Simulation summary

## WB in C2/c, no. 15, boron-site sulfur (S_B), substitution level 1/14
r2SCAN+SOC results
mean density of states in a window of roughly ±0.4 eV centred on EF: 0.357 states/eV per atom

## Zr2IrPt3Si4 in P-4m2, neutral Ir-on-Zr antisite, 40-atom cell
r2SCAN+D3(BJ) results
mean density of states in a window of roughly ±0.4 eV centred on EF: 0.287 states/eV per atom

## Au4CuInSn6 in R3
hybrid DFT (HSE06) results
mean density of states in a window of roughly ±0.4 eV centred on EF: 0.340 states/eV per atom

## Co3Ni2Cu5 in P3m1, no. 156
hybrid DFT (HSE06) results
mean density of states in a window of roughly ±0.4 eV centred on EF: 0.404 states/eV per atom
spin polarization near EF: -43.81 %
maximum atom-resolved spin moment: 2.130 Bohr magnetons

## Zr2PdSb3 in P-4m2, no. 115, zirconium-site titanium (Ti_Zr), 12.5% Ti-doped
TM results
mean density of states in a window of roughly ±0.4 eV centred on EF: 0.558 states/eV per atom

## Ba3NbCr2O9 in P-3m1, neutral Cr vacancy, 30-atom cell
DFT (PBEsol) results
mean density of states in a window of roughly ±0.4 eV centred on EF: 0.425 states/eV per atom
spin polarization near EF: -11.83 %
total magnetization of the cell: 0.250 Bohr magnetons
maximum atom-resolved spin moment: 1.508 Bohr magnetons

## BaAu2AlSn in Cmme, Ge substituting for Sn, 1 in 6
r2SCAN+SOC results
mean density of states in a window of roughly ±0.4 eV centred on EF: 0.433 states/eV per atom

## Hf3Ta3NbC7 in P1, no. 1, carbon-site boron (B_C) (site 4 of 7), substitution level 1/14
MS0 results
mean density of states in a window of roughly ±0.4 eV centred on EF: 0.253 states/eV per atom

## Pd3Se4 in C2/m, no. 12
hybrid DFT (HSE06) results
mean density of states in a window of roughly ±0.4 eV centred on EF: 0.358 states/eV per atom

## V5S4 in I4/m, no. 87
DFT (r2SCAN) results
mean density of states in a window of roughly ±0.4 eV centred on EF: 0.562 states/eV per atom

## WMo3Ge5Si3 in P4mm, neutral W vacancy, 48-atom cell
r2SCAN-L results
mean density of states in a window of roughly ±0.4 eV centred on EF: 0.231 states/eV per atom

## Nb3Te4 in P63/m, no. 176, tellurium-site iodine (I_Te) (6-fold site), substitution level 1/16
DFT (PBEsol) results
mean density of states in a window of roughly ±0.4 eV centred on EF: 0.407 states/eV per atom